We ran HSE on the complex formed by fluorine at the oxygen position and a hydrogen interstitial (F_O–H_i) in alpha-Al2O3 in R-3c (charge -1, spin 1/2, about C1 symmetry, nucleus: Al with 1 H at 1.58 Å and 5 O at 1.88 to 2.15 Å, 3.6 Å from the atom with the most spin) (remark: this charge is never the stable one) and found that its ²⁷Al CQ is -14.6 MHz, its quadrupole asymmetry parameter is 0.56, its Voronoi spin population of the atom is 0.041 electrons, its PAW-sphere s spin population of the atom is 0.030 electrons, its l = 1 component of the spin population in the atom's PAW sphere is 0.022 electrons and its integrated d spin density inside the atomic PAW sphere is 0.006 electrons.